Q: What does DFT-r2SCAN give for Na4CeHo3S8 (R-3m)?
A: The site moments without the 4f moments of Ho (Ce) is 0.99 μB.